Compound & Symmetry & Functional & Remark & Result \\
\hline
CoZn$_{2}$WO$_{6}$ & R3, #146 & PBE+U & - & length of lattice vector a 5.261 Å; c lattice constant 13.99 Å \\
CoAg & Pm$\bar{3}$m, #221 & WC & - & computed band gap E$_{g}$ 0.00 eV \\
GaB2N2Sb & P3m1 & GGA-PBEsol & - & density ρ 5.727 g/cm3; average nearest-neighbor distance 1.814 Å; length of lattice vector a 3.173 Å; c lattice constant 8.019 Å; mean distance d$_{avg}$ of the 4 nearest atoms from the Sb site 2.201 Å \\
PbSi$_{5}$C$_{6}$ & Cm, #8 & GGA-PBE & doubtful: it includes the strain energy of another functional's geometry & formation energy 0.18 eV/atom \\